Relaxed structures from a DFT study of interstitial O at the As core of the Frank partial of vacancy type in GaAs (F-43m)

They can include metastable forms and reference structures, such as a clean host or a free molecule. Learned potentials proposed many of the starting structures, and made any amorphous part.

The defect in the dipole's cell (As308Ga308O), relaxed in r2SCAN:
617
Lattice="21.3215 -21.2769 -1.8854 20.0624 21.2769 1.9412 0 0 16.0337" pbc="T T T"
As 23.964 -11.871 0.05
Ga 26.281 -11.03 0.031
As 26.29 -8.575 0.035
Ga 28.54 -7.614 0.009
As 33.07 -7.462 0.032
Ga 7.867 -6.631 0.035
Ga 35.273 -6.267 0.05
As 28.517 -5.205 0.024
Ga 24.016 -4.539 0.045
As 7.923 -4.159 0.019
Ga 30.561 -3.882 0.035
As 35.279 -3.739 0.048
Ga 10.294 -3.624 -0.012
Ga 3.353 -2.952 0.02
As 24.116 -2.106 0.045
Ga 29.551 -1.698 0.034
Ga 26.377 -1.221 0.024
As 3.491 -0.467 0.027
As 37.703 -0.357 0.044
As 19.095 -18.344 0.088
Ga 21.48 -17.579 0.089
As 21.574 -15.116 0.07
Ga 23.93 -14.334 0.057
Ga 16.941 -14.103 0.075
As 17 -11.638 0.072
Ga 19.345 -10.949 0.065
Ga 12.433 -10.411 0.081
As 19.383 -8.5 0.067
As 12.456 -7.96 0.1
Ga 21.704 -7.752 0.056
Ga 14.825 -7.401 0.07
As 21.717 -5.307 0.06
As 14.867 -4.972 0.082
Ga 17.212 -4.334 0.08
Ga 37.635 -2.854 0.051
As 17.303 -1.918 0.13
Ga 19.605 -1.172 0.09
Ga 12.748 -0.613 0.141
Ga 14.969 2.11 0.226
As 12.614 1.726 0.879
Ga 9.466 7.566 1.785
As 7.35 6.189 1.932
As 14.09 7.647 1.924
As 9.53 10.025 1.876
As 16.305 11.022 1.949
Ga 11.685 11.326 1.912
Ga 27.451 -14.285 2.029
As 27.468 -11.783 2.038
Ga 29.684 -10.625 2.014
As 29.761 -8.162 2.031
Ga 25.151 -7.759 2.041
As 8.961 -7.56 2.048
Ga 31.895 -6.79 2.04
As 25.157 -5.31 2.045
Ga 27.417 -4.384 2.028
As 31.891 -4.279 2.04
As 4.508 -3.828 2.023
Ga 6.899 -3.155 2.021
Ga 34.054 -2.939 2.045
As 27.74 -1.954 2.031
As 7.182 -0.641 1.992
As 34.059 -0.309 2.036
Ga 4.812 0.323 2.002
Ga 38.943 0.453 2.044
Ga 31.872 0.995 2.027
As 22.998 1.182 2.05
Ga 25.303 1.958 2.034
As 4.961 2.824 2.001
As 32.151 3.479 2.019
Ga 7.37 3.61 2.007
Ga 34.535 4.031 2.021
As 25.302 4.365 2.023
As 18.536 4.523 2.045
Ga 27.646 4.933 2.019
Ga 20.824 5.305 2.027
As 34.647 6.517 2.011
As 27.723 7.366 2.003
As 20.844 7.745 1.992
Ga 30.1 7.869 2.004
Ga 23.158 8.484 1.995
Ga 16.334 8.579 1.963
As 30.124 10.326 1.995
As 23.187 10.928 1.979
Ga 25.526 11.611 1.984
Ga 18.61 11.864 1.962
As 25.564 14.06 1.971
As 18.636 14.321 1.952
Ga 20.975 15.106 1.961
As 21.044 17.566 1.951
As 22.669 -18.405 2.096
Ga 17.926 -17.492 2.089
As 25.109 -15.144 2.061
As 18.056 -15.014 2.078
Ga 20.415 -14.276 2.074
As 20.476 -11.814 2.067
As 13.548 -11.34 2.074
Ga 22.811 -11.041 2.055
Ga 15.901 -10.721 2.077
As 22.843 -8.584 2.055
As 15.93 -8.272 2.084
Ga 18.277 -7.626 2.075
Ga 11.314 -6.966 2.07
As 18.308 -5.191 2.085
As 11.336 -4.486 2.084
Ga 20.621 -4.454 2.069
Ga 13.746 -4.121 2.083
As 20.718 -2.018 2.083
As 13.74 -1.728 2.114
Ga 23.019 -1.245 2.059
Ga 16.112 -1.08 2.104
As 16.268 1.313 2.104
Ga 18.532 2.094 2.069
Ga 13.992 5.253 2.127
As 11.567 4.74 2.535
As 12.752 1.496 3.395
As 10.844 6.878 3.661
Ga 12.894 8.271 3.906
As 12.89 10.704 3.924
As 15.147 14.245 3.942
As 17.5 17.596 3.944
As 19.961 20.876 3.937
Ga 26.269 -11.03 4.039
As 26.282 -8.572 4.045
As 12.453 -7.938 4.05
Ga 28.516 -7.581 4.028
As 33.075 -7.475 4.042
As 28.504 -5.183 4.04
Ga 30.559 -3.879 4.042
As 35.278 -3.741 4.047
Ga 3.352 -2.955 4.018
Ga 29.551 -1.696 4.016
Ga 26.385 -1.226 4.048
As 3.495 -0.471 3.979
As 37.697 -0.357 4.043
Ga 1.154 0.399 3.982
As 30.534 0.504 4.037
Ga 35.351 0.513 4.03
As 26.403 1.154 4.048
Ga 15.048 2.107 4.039
As 8.551 2.62 4.036
As 35.608 3.045 4.028
Ga 3.739 3.655 3.987
As 28.734 4.123 4.042
As 21.914 4.455 4.038
Ga 31.121 4.483 4.036
Ga 24.22 5.196 4.043
Ga 17.43 5.344 4.049
As 31.208 6.942 4.015
Ga 33.573 7.479 4.019
As 24.27 7.626 4
As 17.437 7.777 3.988
Ga 26.609 8.282 3.985
Ga 19.733 8.586 3.998
As 26.641 10.716 3.983
As 19.747 11.035 3.974
Ga 29.015 11.256 3.995
Ga 15.129 11.766 3.952
Ga 22.073 11.8 3.98
As 22.12 14.257 3.968
Ga 24.474 14.975 3.977
Ga 17.464 15.127 3.953
Ga 19.869 18.399 3.95
As 19.093 -18.345 4.095
Ga 21.478 -17.581 4.097
As 21.571 -15.118 4.079
Ga 23.925 -14.336 4.066
Ga 16.94 -14.11 4.081
As 23.956 -11.872 4.059
As 17.002 -11.646 4.076
Ga 19.347 -10.953 4.073
Ga 12.437 -10.392 4.061
As 19.387 -8.504 4.074
Ga 21.708 -7.756 4.063
Ga 14.819 -7.374 4.092
Ga 7.858 -6.629 4.052
Ga 35.274 -6.269 4.056
As 21.723 -5.311 4.068
As 14.849 -4.939 4.109
Ga 24.022 -4.542 4.054
Ga 17.2 -4.328 4.088
As 7.903 -4.155 4.052
Ga 37.633 -2.854 4.057
As 24.125 -2.109 4.061
As 17.265 -1.91 4.088
Ga 19.577 -1.165 4.069
Ga 8.246 0.118 4.125
As 19.569 1.265 4.1
Ga 21.867 2.021 4.054
As 15.169 4.5 4.091
Ga 10.272 -3.636 4.183
Ga 12.717 -0.785 4.158
Ga 11.03 3.09 4.257
As 10.354 -1.216 4.824
Ga 28.616 1.833 4.8
Ga 9.552 7.324 5.786
As 9.595 9.873 5.832
As 7.336 6.154 5.895
As 13.99 7.514 5.94
Ga 11.684 11.304 5.926
Ga 27.473 -14.288 6.031
As 27.479 -11.788 6.029
Ga 29.715 -10.668 5.957
As 29.774 -8.19 6.005
Ga 31.892 -6.787 6.038
Ga 27.417 -4.376 6.049
As 31.891 -4.274 6.047
As 4.466 -3.844 6.033
As 27.759 -1.949 6.049
As 34.122 -0.339 6.045
Ga 4.652 0.345 6.008
Ga 38.942 0.451 6.047
Ga 31.933 0.874 6.037
Ga 25.227 1.917 6.042
As 4.938 2.827 5.991
As 32.149 3.414 6.028
Ga 7.364 3.607 6.006
Ga 34.521 4.019 6.032
As 25.342 4.346 6.029
Ga 27.67 5.067 6.024
Ga 20.807 5.293 6.044
As 34.646 6.506 6.024
As 27.708 7.464 6.01
As 20.855 7.735 5.999
Ga 30.104 7.889 6.013
Ga 16.245 8.509 5.981
Ga 23.166 8.484 6.002
As 30.131 10.342 6.004
As 23.187 10.926 5.987
As 16.28 10.974 5.962
Ga 25.531 11.59 5.993
Ga 18.588 11.841 5.973
As 25.562 14.044 5.984
As 18.625 14.304 5.96
Ga 20.967 15.097 5.967
As 21.04 17.56 5.955
As 22.668 -18.403 6.103
Ga 17.926 -17.492 6.098
As 25.121 -15.139 6.064
As 18.054 -15.013 6.088
Ga 20.413 -14.277 6.083
As 20.476 -11.814 6.077
As 13.538 -11.32 6.075
Ga 22.809 -11.041 6.066
Ga 15.899 -10.734 6.08
As 22.843 -8.583 6.067
As 15.932 -8.291 6.08
Ga 25.151 -7.758 6.053
As 8.972 -7.566 6.057
Ga 18.275 -7.632 6.079
Ga 11.358 -7.09 6.078
As 25.159 -5.308 6.058
As 18.304 -5.198 6.084
As 11.413 -4.66 6.09
Ga 20.615 -4.46 6.071
Ga 13.751 -4.012 6.112
Ga 6.833 -3.158 6.05
Ga 34.07 -2.954 6.052
As 20.684 -2.027 6.073
Ga 22.991 -1.256 6.06
Ga 16.214 -1.035 6.103
As 6.915 -0.628 6.053
As 22.95 1.171 6.055
As 16.06 1.366 6.148
Ga 18.393 2.107 6.088
As 18.508 4.533 6.073
Ga 13.893 5.063 6.079
As 13.862 -1.569 6.167
As 12.105 3.416 6.397
Ga 28.616 1.834 7.273
As 10.371 -1.172 7.355
As 10.699 6.854 7.842
Ga 8.299 0.229 7.944
Ga 12.826 8.191 7.938
As 12.872 10.654 7.935
As 15.139 14.237 7.95
As 19.97 20.879 7.934
Ga 26.282 -11.032 8.043
Ga 28.541 -7.614 8.025
As 33.07 -7.462 8.048
As 28.518 -5.206 8.041
As 7.909 -4.158 8.042
Ga 10.273 -3.607 7.984
Ga 3.337 -2.953 8.033
Ga 26.377 -1.221 8.041
As 3.443 -0.467 8.014
Ga 1.122 0.402 8.009
As 30.534 0.503 8.037
As 26.405 1.158 8.036
As 8.559 2.842 8.041
As 35.609 3.042 8.036
Ga 3.741 3.663 7.989
As 28.733 4.129 8.011
As 21.923 4.452 8.042
Ga 31.122 4.484 8.016
Ga 24.226 5.195 8.016
As 31.208 6.942 8.015
Ga 33.569 7.492 8.021
As 24.268 7.625 8.012
As 17.442 7.774 7.983
Ga 26.607 8.278 8.031
Ga 19.736 8.581 7.992
As 26.637 10.712 8.009
As 19.746 11.029 7.979
Ga 29.009 11.254 8.007
Ga 15.107 11.75 7.956
Ga 22.07 11.793 7.987
As 22.108 14.248 7.976
Ga 24.457 14.963 7.981
Ga 17.459 15.123 7.96
As 17.498 17.595 7.95
Ga 19.869 18.401 7.955
As 19.094 -18.344 8.104
Ga 21.478 -17.578 8.104
As 21.574 -15.116 8.086
Ga 23.93 -14.333 8.071
Ga 16.942 -14.104 8.092
As 23.965 -11.871 8.065
As 17.002 -11.64 8.087
Ga 19.347 -10.95 8.082
Ga 12.432 -10.411 8.09
As 26.291 -8.576 8.05
As 19.385 -8.501 8.083
As 12.455 -7.959 8.098
Ga 21.705 -7.754 8.072
Ga 14.823 -7.397 8.077
Ga 7.862 -6.631 8.056
Ga 35.272 -6.267 8.067
As 21.718 -5.309 8.075
As 14.86 -4.967 8.082
Ga 24.017 -4.541 8.061
Ga 17.206 -4.334 8.089
Ga 30.562 -3.882 8.053
As 35.278 -3.74 8.064
Ga 37.635 -2.854 8.068
As 24.116 -2.107 8.061
As 17.279 -1.916 8.105
Ga 29.552 -1.698 8.05
Ga 19.586 -1.172 8.087
Ga 12.703 -0.599 8.137
As 37.703 -0.358 8.059
Ga 35.354 0.51 8.058
As 19.575 1.258 8.061
Ga 21.87 2.019 8.06
As 15.108 4.509 8.123
Ga 17.384 5.343 8.083
Ga 10.718 4.35 8.162
Ga 14.955 2.105 8.252
As 12.606 1.718 8.934
Ga 9.469 7.565 9.802
As 7.331 6.224 9.937
As 14.085 7.639 9.944
As 9.531 10.023 9.893
Ga 11.684 11.326 9.929
Ga 27.441 -14.271 10.048
Ga 29.685 -10.624 10.031
As 29.761 -8.161 10.048
Ga 27.417 -4.385 10.045
As 4.489 -3.831 10.038
Ga 6.866 -3.137 10.026
As 27.738 -1.954 10.049
As 7.043 -0.617 9.959
Ga 4.728 0.335 9.978
Ga 31.874 0.995 10.045
As 4.929 2.836 10.005
As 32.152 3.478 10.036
Ga 7.324 3.674 10.001
Ga 34.536 4.03 10.038
As 25.301 4.364 10.04
Ga 27.645 4.932 10.036
Ga 20.825 5.304 10.045
As 34.648 6.516 10.027
As 27.722 7.365 10.019
As 20.843 7.743 10.009
Ga 30.1 7.867 10.021
Ga 23.157 8.483 10.012
Ga 16.329 8.574 9.981
As 30.123 10.325 10.012
As 23.185 10.926 9.996
As 16.302 11.017 9.966
Ga 25.525 11.609 10.002
Ga 18.607 11.861 9.979
As 25.56 14.058 9.989
As 18.631 14.317 9.968
Ga 20.97 15.103 9.977
As 21.033 17.562 9.967
As 22.662 -18.405 10.113
Ga 17.929 -17.492 10.108
As 25.105 -15.14 10.08
As 18.057 -15.013 10.096
Ga 20.418 -14.277 10.092
As 20.478 -11.814 10.085
As 27.465 -11.774 10.055
As 13.548 -11.338 10.086
Ga 22.813 -11.042 10.073
Ga 15.901 -10.72 10.091
As 22.844 -8.585 10.073
As 15.929 -8.271 10.094
Ga 25.152 -7.762 10.058
As 8.961 -7.562 10.064
Ga 18.276 -7.625 10.088
Ga 11.319 -6.983 10.069
Ga 31.895 -6.789 10.057
As 25.157 -5.312 10.062
As 18.307 -5.189 10.094
As 11.348 -4.505 10.065
Ga 20.62 -4.453 10.081
As 31.892 -4.279 10.058
Ga 13.759 -4.132 10.096
Ga 34.055 -2.939 10.062
As 20.708 -2.017 10.084
As 13.773 -1.74 10.085
Ga 23.011 -1.246 10.069
Ga 16.135 -1.083 10.096
As 34.062 -0.309 10.054
Ga 38.942 0.452 10.063
As 22.996 1.181 10.065
As 16.266 1.31 10.123
Ga 25.302 1.957 10.05
Ga 18.529 2.093 10.088
As 18.538 4.522 10.064
Ga 13.984 5.244 10.148
As 11.56 4.712 10.556
As 12.736 1.458 11.446
As 10.838 6.86 11.679
Ga 12.885 8.263 11.923
As 12.887 10.699 11.94
Ga 28.516 -7.581 12.045
Ga 3.345 -2.948 12.036
Ga 29.55 -1.696 12.033
As 3.487 -0.464 12.002
Ga 8.007 0.296 12.038
Ga 1.149 0.399 12.007
As 8.452 2.739 12.03
As 35.61 3.045 12.046
Ga 3.727 3.659 12.003
As 31.208 6.941 12.031
Ga 33.573 7.48 12.034
As 24.27 7.626 12.017
As 17.434 7.773 12.004
Ga 26.609 8.28 12.002
Ga 19.73 8.583 12.014
As 26.64 10.714 11.999
As 19.744 11.032 11.99
Ga 29.014 11.253 12.013
Ga 15.126 11.763 11.968
Ga 22.07 11.797 11.997
As 15.145 14.243 11.959
As 22.114 14.254 11.984
Ga 24.466 14.972 11.992
Ga 17.462 15.125 11.97
As 17.497 17.595 11.961
Ga 19.864 18.4 11.968
As 19.958 20.878 11.956
As 19.097 -18.344 12.116
Ga 21.482 -17.581 12.119
As 21.573 -15.118 12.099
Ga 23.927 -14.337 12.089
Ga 16.94 -14.108 12.097
As 23.957 -11.873 12.08
As 17.001 -11.644 12.092
Ga 19.347 -10.951 12.09
Ga 26.269 -11.031 12.063
Ga 12.439 -10.395 12.075
As 26.282 -8.573 12.066
As 19.385 -8.501 12.09
As 12.456 -7.942 12.061
Ga 21.707 -7.754 12.079
As 33.075 -7.474 12.059
Ga 14.822 -7.381 12.106
Ga 7.852 -6.634 12.065
Ga 35.274 -6.269 12.073
As 21.72 -5.309 12.083
As 28.503 -5.183 12.057
As 14.86 -4.946 12.122
Ga 24.02 -4.542 12.069
Ga 17.209 -4.327 12.102
As 7.879 -4.151 12.056
Ga 30.559 -3.879 12.059
As 35.279 -3.74 12.064
Ga 37.634 -2.853 12.076
As 24.117 -2.109 12.074
As 17.276 -1.91 12.098
Ga 19.584 -1.167 12.08
Ga 26.379 -1.227 12.063
As 37.702 -0.356 12.065
O 9.783 -0.208 12.067
As 30.534 0.503 12.054
Ga 35.354 0.513 12.05
As 26.402 1.154 12.064
As 19.573 1.263 12.115
Ga 21.869 2.021 12.07
Ga 15.037 2.095 12.059
As 28.734 4.122 12.059
As 15.168 4.489 12.107
As 21.916 4.455 12.056
Ga 31.121 4.483 12.052
Ga 24.222 5.196 12.06
Ga 17.427 5.34 12.066
Ga 10.264 -3.788 12.172
Ga 12.932 -0.829 12.193
Ga 10.974 3.049 12.27
Ga 28.615 1.832 12.816
As 10.671 -1.452 12.892
Ga 9.55 7.329 13.803
As 9.594 9.876 13.85
As 7.323 6.186 13.925
Ga 11.684 11.305 13.942
Ga 29.713 -10.666 13.976
As 29.774 -8.189 14.022
As 4.472 -3.839 14.046
Ga 4.667 0.34 14.037
As 4.926 2.83 14.011
As 32.149 3.415 14.045
Ga 7.329 3.656 14.032
Ga 34.522 4.021 14.049
As 25.343 4.346 14.046
Ga 27.671 5.067 14.041
As 34.646 6.509 14.041
As 13.987 7.51 13.955
As 27.709 7.464 14.027
As 20.856 7.736 14.015
Ga 30.104 7.888 14.029
Ga 16.243 8.508 13.997
Ga 23.167 8.484 14.019
As 30.132 10.341 14.02
As 23.186 10.925 14.003
As 16.279 10.973 13.978
Ga 25.53 11.588 14.009
Ga 18.587 11.84 13.99
As 25.557 14.041 14
As 18.624 14.304 13.978
Ga 20.965 15.097 13.985
As 21.037 17.561 13.973
As 22.677 -18.404 14.128
Ga 17.926 -17.491 14.116
As 25.125 -15.143 14.09
As 18.054 -15.011 14.105
Ga 20.413 -14.276 14.101
Ga 27.476 -14.289 14.07
As 20.475 -11.813 14.095
As 27.479 -11.789 14.057
As 13.538 -11.317 14.094
Ga 22.808 -11.039 14.084
Ga 15.899 -10.734 14.097
As 22.841 -8.582 14.084
As 15.931 -8.29 14.1
Ga 25.149 -7.756 14.071
As 8.978 -7.564 14.07
Ga 18.274 -7.63 14.096
Ga 11.372 -7.113 14.104
Ga 31.893 -6.787 14.055
As 25.156 -5.307 14.074
As 18.304 -5.196 14.104
As 11.438 -4.689 14.124
Ga 20.616 -4.459 14.089
Ga 27.415 -4.376 14.065
As 31.892 -4.274 14.063
Ga 13.78 -4.03 14.135
Ga 6.841 -3.151 14.067
Ga 34.07 -2.954 14.07
As 20.681 -2.025 14.094
As 27.756 -1.948 14.064
Ga 22.989 -1.256 14.077
Ga 16.293 -1.036 14.149
As 6.939 -0.62 14.061
As 34.122 -0.339 14.063
Ga 38.95 0.452 14.072
Ga 31.933 0.874 14.054
As 22.951 1.171 14.072
Ga 25.228 1.917 14.058
Ga 18.402 2.11 14.104
As 18.511 4.536 14.09
Ga 13.884 5.058 14.086
Ga 20.81 5.295 14.061
As 13.97 -1.598 14.24
As 16.076 1.363 14.162
As 12.089 3.413 14.397
Ga 28.616 1.835 15.289
As 10.436 -1.199 15.415
Ga 8.346 0.229 15.94
As 10.698 6.86 15.859
Ga 1.153 0.4 16.041
As 8.571 2.841 16.037
Ga 3.751 3.657 16.017
As 28.734 4.129 16.028
Ga 31.122 4.484 16.033
Ga 24.227 5.196 16.033
As 31.208 6.943 16.032
Ga 33.569 7.495 16.039
As 24.269 7.626 16.029
As 17.444 7.777 15.998
Ga 12.828 8.192 15.952
Ga 26.608 8.279 16.048
Ga 19.738 8.583 16.008
As 12.873 10.655 15.951
As 26.638 10.712 16.025
As 19.747 11.032 15.996
Ga 29.01 11.255 16.022
Ga 15.108 11.751 15.973
Ga 22.072 11.796 16.004
As 15.14 14.238 15.967
As 22.111 14.251 15.992
Ga 24.46 14.967 15.998
Ga 17.46 15.125 15.978
As 17.501 17.597 15.969
Ga 19.873 18.402 15.976
As 19.983 20.88 15.966
As 30.533 0.503 16.053
Ga 35.354 0.511 16.075
As 26.405 1.159 16.053
As 19.581 1.258 16.079
Ga 21.874 2.02 16.078
As 35.61 3.043 16.053
As 15.106 4.514 16.132
As 21.925 4.454 16.059
Ga 17.382 5.347 16.097
Ga 10.723 4.357 16.172
